Calculations on the recoil ejection of H from the surface of Si(110), with one H on each top Si atom, then modified (added H: 3.2 per nm²) (kick along the outward normal to the H atom, which has 1 H-Si bond to the surface and is outermost, 1.25 nm² cell at 0 K, one trajectory after a recoil of 4.327 eV) with r²SCAN molecular dynamics yield a magnetization integrated over the atomic spheres of the H at 1.93 fs of 0.00 μB, a magnetization integrated over the atomic spheres of the H at 4.21 fs of 0.00 μB, a magnetization integrated over the atomic spheres of the H at 7.22 fs of 0.27 μB, a magnetization integrated over the atomic spheres of the H at 11.19 fs of 0.33 μB and a magnetization integrated over the atomic spheres of the H at 17.86 fs of 0.37 μB.